Simulation summary

Formula  Space group  System  Theory  Remark  N(EF) [states/(eV atom)]
nickel monosilicide  Pnma, No. 62  randomly distributed B_Si substitutional defects, Si-site fraction 24%, overall site fraction 12.0/100  DFT (PBEsol)  a cell changed shape, which a film might not allow  0.26
RuSi  Pm-3m  free-standing 0.47 nm diameter [100] nanowire, 4 atoms per repeat, as Ru2Si2  PBEsol on rescaled r²SCAN geometries  -  1.15
wolfram  Im-3m, No. 229  free-standing (100) nanofilm (thickness 1.11 nm), thickness of 7 atomic planes  PBEsol + non-self-consistent spin-orbit coupling on rescaled r²SCAN geometries  the relaxation wasn't fully converged; functionals differ widely on its moments  0.874
cobalt metal  P6_3/mmc, No. 194  randomly distributed P_Co substitutional defects, defect-to-lattice-site ratio 6.2:100, initial spin moments aligned parallel  r²SCAN on PBEsol geometries  this functional tends to overestimate metals' moments  0.74